DFT results

r2SCAN+rVV10 predicts that the band of the O-C stretch of CH3 bonded to O (the 3rd highest in wavenumber of 3 such; one mode per cell) at the reacting site before the step O-Hf(OMe)3* → O-HfH(OMe)2* + H2C=O (earlier: Hf(OMe)4 monomer binds at O-H and loses OMe as MeOH) on Q³ α-cristobalite SiO2(101) surface (4.9 SiOH nm⁻²) (1.6 nm² cell) has a mean length of the stretching bonds of 1.424 Å and a Cartesian force constant between the bond's two atoms (along the bond) of 20.4 eV/Å².

rev-vdW-DF2 predicts that the band of the Si-N stretch of NH2 bonded to Si (2 modes per cell) at the reacting site before the step N-H* + SiMe3(NMe2) → N-SiMe3* + HNMe2 on β-Si3N4(10-10) with 4.5 NH2 and 4.5 NH per nm² (1.3 nm² cell) has a mean length of the stretching bonds of 1.742 Å.

rev-vdW-DF2 predicts that the band of the symmetric Mo-O stretch of O bonded to Mo and Ru (one mode per cell) at the reacting site before the step MoO2Cl* → MoO2* + Cl* (earlier: MoO2Cl2 dissociates at its bond to Cl) on bare (0001)-oriented Ru (1.0 nm² cell) has a mean length of the stretching bonds of 1.789 Å.

DFT-PBEsol gives the band of the Si-H stretch of SiH bonded to three Si (one mode per cell) at the reacting site after the step SiH2Cl2(g) → SiH2Cl* + Cl* (at two neighbouring top atoms (bare Si and bare Si)) on otherwise H-passivated (111) surface of Si (1.2 nm² cell) (remark: the product may have lower forms) a mean length of the stretching bonds of 1.505 Å.